1. tetragonal Zn₂Ru₄ZrGe in P4/mmm: r²SCAN reflectance (450 nm) 45 %, reflectance (550 nm) 42 %, reflectance (633 nm) 45 %, reflectance (650 nm) 46 %
2. tetragonal In₅IrSc in P4/mmm: r²SCAN bulk modulus 87 GPa
3. orthorhombic NbFeO₄ in Pnc2: r²SCAN+U shifted to the HSE06 gap refractive index at long wavelengths 2.33, electronic permittivity 5.44, refractive index at 589 nm 2.43, birefringence at long wavelengths 0.148, birefringence at 589 nm 0.171, Abbe number 17
4. tetragonal Zn₄CuPt₃La₂ in P-4m2: r²SCAN width of hyperbolic range 0.00 eV, mean interband ε2 from 800 to 2500 nm 43
5. cubic RuMg₂₃Y₆ in Fm-3m: r²SCAN (remark: metallic, and in good metals electrons carry most of the heat) bulk over shear modulus 2.08, longitudinal sound speed 5.09 km/s, transverse sound speed 2.76 km/s, mean sound speed 3.08 km/s, Debye temperature 316 K, minimum lattice thermal conductivity 0.70 W/(m K)
6. triclinic C₂₂H₃₆N₄O₁₂ in P-1: r²SCAN+rVV10 electron mass (along a) 2.9 m_e, electron mass (along c) 43 m_e
7. trigonal Rh₃Mg₂Sc in P-3m1: r²SCAN states at the Fermi level 0.40 per eV per atom
8. monoclinic C₅H₄MgN₂O₅ in P2₁: r²SCAN+rVV10 mean Bader basin volume (Mg) 4.7 Å³, mean Bader basin volume (C) 7.2 Å³, mean Bader basin volume (O) 16.6 Å³, mean Bader basin volume (N) 14.0 Å³, mean Bader basin volume (H) 2.9 Å³
9. orthorhombic PdBaGe₃ in Cmcm: r²SCAN absorption of a small sphere in water (400 to 700 nm) 18 μm²/μm³, absorption of a small sphere in water (700 to 1350 nm) 4.7 μm²/μm³
10. hexagonal NiLaSb in P-6m2: r²SCAN wavelength (dip in reflectance) 440 nm, reflectance (dip in reflectance) 34 %
11. Ti2Cr4Si5 in Ibam: r²SCAN electrons per atom (filled shells, Ti 3d) 3.0, band centre from the Fermi level (filled shells, Ti 3d) -2.30 eV, electrons per atom (filled shells, Cr 3d) 5.4, band centre from the Fermi level (filled shells, Cr 3d) -2.32 eV, electrons per atom (filled shells, Si 3p) 2.9, band centre from the Fermi level (filled shells, Si 3p) -4.29 eV
12. tetragonal Zn₄RhTi₅ in P4/mmm: r²SCAN mean Bader charge (Ti) 1.17 e, mean Bader charge (Rh) -1.63 e, mean Bader charge (Zn) -1.06 e
13. hexagonal Ni₅Gd in P6/mmm: r²SCAN electrons per atom (filled shells, Gd 5d) 2.4, band centre from the Fermi level (filled shells, Gd 5d) -2.90 eV, electrons per atom (filled shells, Gd 4f) 7.1, band centre from the Fermi level (filled shells, Gd 4f) -4.73 eV, electrons per atom (filled shells, Ni 3d) 8.8, band centre from the Fermi level (filled shells, Ni 3d) -2.00 eV
14. orthorhombic ZnSb₂O₉P₂ in P2₁2₁2₁: r²SCAN electrons per atom (filled shells, Zn 3d) 10, band centre from the valence band top (filled shells, Zn 3d) -4.12 eV, electrons per atom (filled shells, Sb 5s) 1.6, band centre from the valence band top (filled shells, Sb 5s) -5.74 eV, electrons per atom (filled shells, Sb 5p) 1.4, band centre from the valence band top (filled shells, Sb 5p) -3.67 eV
15. Co2Ge in Pnma: HSE06 theoretical band gap 0.0 eV [lab value: Co2Ge (hexagonal, P63/mmc): band gap = 0 eV (metallic, no gap)]
16. Ti2NbMo2 in R-3m: r²SCAN site moments (Ti) 0.13 μB